DFT results

With PET-MAD-S 1.6 (machine-learned potential), we obtain for a (010)-oriented monoclinic PtCu3 surface [C2/m] (d_slab = 5.4 Å) a surface energy per unit area of 1.97 J/m^2.

With PBEsol+D3(BJ), we obtain for a (100)-oriented tetragonal LiCu3 surface [I4/mmm] (d_slab = 5.5 Å) an E_vac − E_F of 4.04 eV.

With GGA-PBE, we obtain for trigonal NaLiBa2Pd2H6 [P-3m1] a bulk modulus K of 36 GPa.

Calculations on a (11-20)-oriented trigonal InGaNAs surface [P3m1] (d_slab = 7.5 Å) with DFT-LDA yield an IP of 5.30 eV.

Calculations on KCuBi2O6 [R32] with GGA-PBEsol (remark: doubtful: it includes the strain energy of another functional's geometry) yield a mixing energy relative to CuBiO3 and KBiO3 in the R-3c structure of 79.03 meV atom⁻¹.

With GGA-PBE, we obtain for a (11-20)-oriented trigonal Al2AsBi surface [P3m1] (d_slab = 8.6 Å) an electron affinity χ of 3.67 eV.

With optB88-vdW, we obtain for rhombohedral CdAsSe3 [R-3] an elastic stiffness c44 of 11.84 GPa, a highest Γ-point phonon frequency of the simulation cell of 267.4 cm-1 and a Poisson's ratio (Hill) of 0.292.

With GGA-PBE, we obtain for a (110)-oriented orthorhombic CoPtAuCu surface [Pmm2] (d_slab = 6.7 Å) (remark: doubtful) a D(E) averaged from about 0.2 eV below to about 0.2 eV above E_F of 0.998 states/eV per atom and a spin polarization ratio near the Fermi energy of -56.28 %.

Calculations on a (110) slab of InAs (~11 Å thick, outermost As replaced by P) with HSE06 hybrid DFT yield an IP of 5.39 eV.

Calculations on the (11-20) surface of In2AlP2As [P3m1] (8.3 Å film) with revTPSS yield an IP of 5.33 eV.

With PBE+D3(BJ), we obtain for a nanosheet of monoclinic Sb2SSeTe [P21/m] (2-layer-thick film) a direction-averaged hole mass m_h (harmonic mean) of 1.101 m_0.

Calculations on a (100)-oriented orthorhombic ordered TiSe0.5S0.5 surface [Imm2] (d_slab = 6.6 Å) with rVV10 yield an IP of 4.06 eV.